DFT results

When the (110) surface of CsCl-type CsI (Pm-3m) (15.9 Å film) is calculated with LDA, the ionization energy is 5.12 eV. As measured, CsI (Pm-3m) has an ionisation energy of 6.4 eV (photoemission threshold).

We ran PBE+D3(BJ) on a sheet of W2S3Se (Cm) (2 layers) and found that its cleavage energy is 0.59 J/m².

We ran PBE on Ag-site Pd (PdAg) (site 1 of 2) in orthorhombic Ag3Sn (1 in 24) and found that its density of states within about 0.4 eV of the Fermi level is 0.268 states/eV per atom.

We ran r2SCAN+D3(BJ)-ATM on Mg3ZnSn2O8 (R-3m) (remark: doubtful) and found that its hole mass (harmonic mean over directions) is 1.879 m_e.

When K-site Cs (CsK) (4-fold site) in K3TaO8 (I-42m) (1 in 6) is calculated with PBEsol, the calculated widest gap near the Fermi level is 3.278 eV and the calculated gap between filled and empty levels is 3.278 eV.

We ran MACE-MPA-0 (machine-learned potential) on the (110) surface of CoNiCu (Imm2) (10.1 Å film) and found that its surface energy is 1.68 J/m².

We ran PBEsol on diamond-cubic Ge (Fd-3m) and found that its density of states within about 0.4 eV of the Fermi level is 0.041 states/eV per atom, its shear modulus (Hill average) is 47.67 GPa, its Young's modulus (Hill average) is 115.7 GPa, its elastic constant C11 is 114.2 GPa, its elastic constant C12 is 43.71 GPa and its elastic constant C44 is 58.35 GPa. In the lab, it shows a shear modulus of 52 GPa (diamond cubic, 300 K, square root of c44(c11-c12)/2 from single-crystal constants), a Young's modulus of 128 GPa, a C11 of 128.9 GPa (single crystal, 298 K), a C12 of 48.3 GPa (diamond, 300 K) and a C44 of 68.3 GPa (diamond, 298 K, ultrasound).

When the (100) surface of CdSiO3 (C2/m) (6.7 Å film) is calculated with PBE, the surface energy is 0.08 J/m².

We ran PBEsol on the (001) surface of K (Im-3m) (7.8 Å film) (remark: doubtful: the k-mesh, or the interpolation on it, may be too coarse) and found that its density of states within about 0.2 eV of the Fermi level is 0.945 states/eV per atom.

We ran HSE06 on Sn-site Ga (GaSn) (next to 6 Se) in a sheet of Sn2Se3S (1 in 12) and found that its electron affinity is 6.40 eV.

When a free-standing 2D crystal of orthorhombic GeS (2 layers) is calculated with rVV10 (remark: doubtful), the electron effective mass is 1.42 electron masses.

When the (100) surface of Ga2AlNAs2 (Imm2) (5.6 Å film) is calculated with PBEsol, the mean distance to the nearest neighbour is 2.175 Å, the distance between the film's outermost nuclei is 4.569 Å and the shortest distance between two atoms is 1.859 Å.

When a neutral Cd-on-Mg antisite defect (CdMg) in MgCd3Te4 (P3m1) (32-atom cell, from the pure elements) is calculated with PBE, the formation energy is 0.84 eV.

When the (100) surface of Mg2Cd2HgTeSe4 (C2) (9.7 Å film) is calculated with r2SCAN, the surface energy is 0.60 J/m².

When Y3Hf (Imm2) is calculated with PBEsol, the mean distance from Hf to its 12 nearest neighbours is 3.397 Å.

We ran PBEsol on W-site Zr (ZrW) (site 2 of 3) in W7Mo (P-4m2) (7.14% Zr) and found that its density of states within about 0.4 eV of the Fermi level is 0.512 states/eV per atom.

When a neutral Se-on-C antisite in ZnGeCSe (I212121) (32-atom cell) is calculated with PBEsol, the mean outward shift of the defect site's first shell of neighbours is 0.411 Å and the largest shift of a host atom is 0.655 Å.

We ran PBE on the (110) surface of L21 Ni2MnSn (6.4 Å film) and found that its calculated band gap is 0.00 eV.

We ran r2SCAN+rVV10 on a free-standing 2D crystal of GeIn2Te4 (R-3m) (1 layer) and found that its formation energy is -0.23 eV per atom.

We ran PBE on the (110) surface of Li2RhGa (F-43m) (8.4 Å film) (remark: doubtful: it includes the strain energy of another functional's geometry) and found that its surface energy is 1.02 J/m².

We ran PBEsol+D3 on a neutral Sr-site vacancy (VSr) (6-fold site) in alpha-Sr3P2O8 (R-3m) (52-atom cell) and found that its net spin moment of the cell is 1.994 μB and its largest spin moment on one atom is 0.132 μB.

We ran RPBE on a neutral Al-on-Cu antisite defect (AlCu) (site 2 of 3) in PtCu3Al8 (C222) (36-atom cell) and found that its density of states within about 0.4 eV of the Fermi level is 0.357 states/eV per atom.

We ran PBEsol on the (10-10) surface of NbMn (R-3m) (6.0 Å film) (remark: doubtful) and found that its density of states within about 0.2 eV of the Fermi level is 1.254 states/eV per atom.

When the (11-20) surface of VNbN2 (P3m1) (4.7 Å film) is calculated with PBE, the surface energy is 1.26 J/m².

When S substituting for Se in WMoSe2Te2 (P-6m2) (1 in 8) is calculated with rev-vdW-DF2, the lattice constant a is 3.409 Å, the lattice constant c is 13.52 Å, the mean distance from the doped site to its 3 nearest neighbours is 2.442 Å and the change in volume per atom is -0.776 %.

We ran PBE on W-site Nb (NbW) (site 2 of 2) in WMoSi4 (P2) (1 in 6) (remark: doubtful: it includes the strain energy of another functional's geometry) and found that its substitution energy is -0.99 eV.

We ran PBE on the (010) surface of ferroelectric NaNO2 (10.8 Å film) and found that its electron affinity is 4.33 eV.

We ran PBEsol on Mg-site Cu (CuMg) (site 1 of 3) in MgZnO2 (P3m1) (1 in 9) and found that its net spin moment of the cell is 0.999 μB and its largest spin moment on one atom is 0.592 μB.

When the (001) surface of ZrB12 (Fm-3m) (11.1 Å film) is calculated with PBEsol, the surface energy is 3.98 J/m².

We ran PBEsol on the (010) surface of C54 TiGe2 (Fddd) (8.5 Å film) and found that its mean distance to the nearest neighbour is 2.580 Å, its distance between the film's outermost nuclei is 7.475 Å and its shortest distance between two atoms is 2.547 Å.

When the (11-20) surface of TaVC (P3m1) (4.5 Å film) is calculated with r2SCAN, the density of states within about 0.2 eV of the Fermi level is 0.851 states/eV per atom.

When a neutral Mo-on-W antisite defect (MoW) (site 1 of 2) in W2Mo2S3Se5 (P3m1) (36-atom cell) is calculated with rVV10, the mean outward shift of the defect site's first shell of neighbours is 0.001 Å and the largest shift of a host atom is 0.008 Å.